DFT results

Crystal	Space group	Functional	Result
HoRh2Ge2	I4/mmm	DFT-r2SCAN	interband imaginary permittivity ε″ at 3 eV 9.5; interband imaginary permittivity ε″ at 5 eV 8.0
TaCrGaC	P-3m1, #164	DFT-r2SCAN	interband imaginary permittivity ε″ at 3 eV 18; interband imaginary permittivity ε″ at 5 eV 12
BiMnSe2	R-3m, #166	r2SCAN+rVV10	interband imaginary permittivity ε″ at 0.5 eV 46; interband imaginary permittivity ε″ at 0.75 eV 34; interband imaginary permittivity ε″ at 1 eV 16; interband imaginary permittivity ε″ at 1.25 eV 12; interband imaginary permittivity ε″ at 1.5 eV 11; interband imaginary permittivity ε″ at 2 eV 11
PdVSe5	Cmcm, #63	r2SCAN+rVV10	interband imaginary permittivity ε″ at 0.5 eV 60; interband imaginary permittivity ε″ at 0.75 eV 18; interband imaginary permittivity ε″ at 1 eV 18; interband imaginary permittivity ε″ at 1.25 eV 17; interband imaginary permittivity ε″ at 1.5 eV 16; interband imaginary permittivity ε″ at 2 eV 15
CaAuBi2	I4/mmm, #139	r2SCAN+rVV10	interband imaginary permittivity ε″ at 0.5 eV 142; interband imaginary permittivity ε″ at 0.75 eV 72; interband imaginary permittivity ε″ at 1 eV 41; interband imaginary permittivity ε″ at 1.25 eV 26; interband imaginary permittivity ε″ at 1.5 eV 18; interband imaginary permittivity ε″ at 2 eV 17
NiSnAs	P21/c, #14	DFT-r2SCAN	interband imaginary permittivity ε″ at 3 eV 25; interband imaginary permittivity ε″ at 5 eV 8.4
HfNiP2	P4/nmm, #129	DFT-r2SCAN	interband imaginary permittivity ε″ at 3 eV 16; interband imaginary permittivity ε″ at 5 eV 9.6
Er3Ni7B2	P63/mmc, #194	DFT-r2SCAN	interband imaginary permittivity ε″ at 0.5 eV 47; interband imaginary permittivity ε″ at 0.75 eV 60; interband imaginary permittivity ε″ at 1 eV 52; interband imaginary permittivity ε″ at 1.25 eV 38; interband imaginary permittivity ε″ at 1.5 eV 32; interband imaginary permittivity ε″ at 2 eV 22